Calculated properties

formula; case; method; remark; electron affinity (from the bulk band edge, polarization's positive face) [eV]; electron affinity (from the bulk band edge, polarization's negative face) [eV]
polar o-phase (Pca21) HfO2 (001) film with 4 layers of metal ions and vacuum on both sides; polar axis c, with 1 × (F⁻ added on the positive face and O replaced by F on the negative face) per 26 Å² cell; one-shot HSE06 on r2SCAN+rVV10 orbitals and geometries; "not checked against measurements; the k-mesh can miss a band edge"; 1.41; 2.50